DFT results

CsCl-type VRu, vanadium-site La, 1 in every 16 substituted / HSE12s / density of states within about 0.4 eV of the Fermi level 0.799 states/eV per atom
C15 TiCo2 / HSE03 / density of states within about 0.4 eV of the Fermi level 0.976 states/eV per atom
TiPdSi in #189, Ti-site Ta, 1 in every 9 substituted / DFT (r2SCAN) / density of states within about 0.4 eV of the Fermi level 0.530 states/eV per atom
Sr2RhPtN in P4/mmm, C substituting for N, 1 in 6 / hybrid DFT (HSE06) / density of states within about 0.4 eV of the Fermi level 0.264 states/eV per atom
Co3Cu in #156 / SCAN+rVV10 / density of states within about 0.4 eV of the Fermi level 0.674 states/eV per atom / spin polarisation near the Fermi level -59.87 % / largest spin moment on one atom 1.805 μB
IrIn3 in #136, In-site Ge (8-fold site), 1 in every 24 substituted / BEEF-vdW / density of states within about 0.4 eV of the Fermi level 0.351 states/eV per atom
InTe in #225, In-site As, doped with 3.7% arsenic / DFT-PBEsol (remark: doubtful) / density of states within about 0.4 eV of the Fermi level 0.473 states/eV per atom
Pt3Al in I4/mcm, Pd substituting for Al, 25% Pd / r2SCAN+SOC / density of states within about 0.4 eV of the Fermi level 0.822 states/eV per atom